First-principles data

Calculations on a (101) film of ZrTiAg (about 10 Å thick, with Zn for the outermost Ag) with PBEsol yield a DOS within ~0.2 eV of EF of 1.173 states/eV per atom, a spin polarisation in the vicinity of the Fermi level of 4.50 % and a largest on-site spin moment of 0.557 Bohr magnetons. Calculations on the (010) facet of Nb₂Ti₂CN₃ in C2/m (7.6 Å film) with r²SCAN yield a DOS within ~0.2 eV of EF of 0.408 states/eV per atom. Calculations on a 2D sheet of 2H-NbTe₂ in P6₃/mmc (2 layers) with LDA yield a DOS within ~0.2 eV of EF of 0.956 states/eV per atom. Calculations on the (001) facet of Sn₃AsTe₂ in C2/m (19.7 Å film) with WC yield a DOS within ~0.2 eV of EF of 0.436 states/eV per atom. Calculations on the (110) facet of ZnCuScMg in F4̄3m (6.8 Å film) with HSE06 yield a DOS within ~0.2 eV of EF of 0.465 states/eV per atom. Calculations on the (110) facet of Zn₄RhZr₅ in P4/mmm (4.7 Å film) with HSE06 yield a DOS within ~0.2 eV of EF of 0.735 states/eV per atom. With PBEsol, we obtain for the (0001) surface of Pu2TaRh9 in P-3m1 (6.8 Å film) a DOS within ~0.2 eV of EF of 2.817 states/eV per atom. With HSE06, we obtain for the (110) facet of SnAuMg₂ in P4/mmm (6.9 Å film) (remark: doubtful) a DOS within ~0.2 eV of EF of 0.403 states/eV per atom. Calculations on PdCu in R-3m with r2SCAN+SOC yield a DOS within ~0.2 eV of EF of 0.442 states/eV per atom and a mean Fermi speed of 6.467 10⁵ m/s. Calculations on the (010) facet of Pt₃Si in C2/m (3.9 Å film) with r²SCAN yield a DOS within ~0.2 eV of EF of 0.642 states/eV per atom. Calculations on the (100) facet of ZnHfMg in P4/nmm (9.6 Å film) with PBEsol yield a DOS within ~0.2 eV of EF of 0.614 states/eV per atom. With PBEsol, we obtain for TiVS3 in P21/m a DOS within ~0.2 eV of EF of 0.579 states/eV per atom, a Hill shear modulus of 61.48 GPa, an E_VRH of 149.3 GPa, a Poisson's ratio (Voigt–Reuss–Hill average) of 0.214, a polycrystalline P-wave velocity of 6.396 km/s and a vt (polycrystal) of 3.857 km/s. Calculations on the (112̄0) facet of La₂SrP in R3m (6.1 Å film) with r²SCAN yield a DOS within ~0.2 eV of EF of 1.332 states/eV per atom. Calculations on the (110) facet of Al₄Ru₅Nb in P4/mmm (8.6 Å film) with r²SCAN yield a DOS within ~0.2 eV of EF of 0.742 states/eV per atom. Calculations on the (101̄0) facet of TaTi₅ in P6̄2m (17.4 Å film) with r2SCAN-L yield a DOS within ~0.2 eV of EF of 1.354 states/eV per atom. Calculations on the (001) facet of ZnZr₂N in Cmcm (4.4 Å film) with r2SCAN+SOC yield a DOS within ~0.2 eV of EF of 0.623 states/eV per atom. With PBEsol, we obtain for the (110) facet of rutile MoO₂ in P4₂/mnm (13.9 Å film) a DOS within ~0.2 eV of EF of 0.431 states/eV per atom. Calculations on the (110) surface of TiPtAu in I4mm (11.8 Å film) with TASK yield a DOS within ~0.2 eV of EF of 0.481 states/eV per atom. With LDA, we obtain for the (100) facet of NbScSi in P4/nmm (9.6 Å film) a DOS within ~0.2 eV of EF of 1.152 states/eV per atom. Calculations on the (101) facet of TaTiSi in P4/nmm (9.6 Å film) with r²SCAN yield a DOS within ~0.2 eV of EF of 0.899 states/eV per atom. With r²SCAN, we obtain for BiInAu in P6₃mc a DOS within ~0.2 eV of EF of 0.459 states/eV per atom. Calculations on the (110) facet of RhTi₂ in I4/mmm (8.6 Å film) with vdW-DF-cx yield a DOS within ~0.2 eV of EF of 1.215 states/eV per atom. With vdW-DF-C09, we obtain for a (110)-cut slab of Pt₅Ta (about 14 Å thick ({311} on the underlying cubic axes)) a DOS within ~0.2 eV of EF of 0.642 states/eV per atom. Calculations on a (100)-cut slab of SnCo₂Zr₂ (about 11 Å thick (on the ordered crystal's own axes), with Ir for the outermost Co) with PBEsol yield a DOS within ~0.2 eV of EF of 0.665 states/eV per atom.